{"compound": "monoclinic HfO2", "space_group": "P21/c", "system": "Ti on Hf's site next to interstitial O, charge 0, at a 3-fold site of O, C1 symmetry", "method": "HSE06 at r2SCAN's lattice", "oxygen–oxygen bond distance in the defect centre [Å]": 1.447}
{"compound": "cubic In2O3", "system": "O interstitial, charge state 0, C1 symmetry", "method": "HSE06 at r2SCAN's lattice", "oxygen–oxygen bond distance in the defect centre [Å]": 1.456}